Simulation summary

Formula & Theory & Remark & Work of separation W_sep [J m-2] & Work of adhesion (limited to the metal's work of cohesion) [J m-2] & Angle of contact [degrees] \\
\hline
V(110) on NiGe(011) (MnP structure) & r2SCAN+rVV10 & this method failed its lab check & 3.79 & 3.79 & 73 \\